We ran HSE06 on r²SCAN+rVV10 geometries on w-Al0.67Sc0.33N:Y with Y at 16.7% of cation sites ((0001) epitaxial film, biaxial strain of +1%, alloy modelled by one Al24Sc16Y8N48 SQS, spatially uniform P reversal passing through hexagonal BN-like layers) (remark: not checked against measurements) and found that its ferroelectric switching barrier is 128.9 meV per formula unit.
We ran LDA on wurtzite-type Al0.75Sc0.25N with calcium substituted on 4.17% and hafnium on 4.17% of the cation sites (stress-free, one Al32Sc12Hf2Ca2N48 SQS, homogeneous ferroelectric reversal along the path through the layered-hexagonal nonpolar reference) (remark: not checked against measurements) and found that its ferroelectric switching barrier is 64.5 meV per formula unit, its end-point energy difference of the switching path (final minus initial) at fixed dopant arrangement is 17.9 meV per formula unit and its Ps along c (ΔP/2) is 108.4 μC/cm².
We ran r2SCAN on wurtzite AlN with Sr on 12.5% of the cation sites and Ge on 12.5% of the cation sites (stress-free, one quasi-random Al36Sr6Ge6N48 cell, lowest unconstrained path found for polarization reversal in 48 formula units) (remark: not checked against measurements) and found that its ferroelectric switching barrier is 63.4 meV per formula unit.
We ran PBEsol on wurtzite GaN with Ca on 16.7% of the cation sites and Hf on 16.7% of the cation sites ((0001) film at 0% biaxial strain, one quasi-random Ga32Ca8Hf8N48 cell, uniform polarization reversal through the layered hexagonal structure) (remark: not checked against measurements) and found that its ferroelectric switching barrier is 317.4 meV per formula unit, its end-point energy difference of the switching path (final minus initial) at fixed dopant arrangement is -1.8 meV per formula unit and its Ps along c (ΔP/2) is 114.4 μC/cm².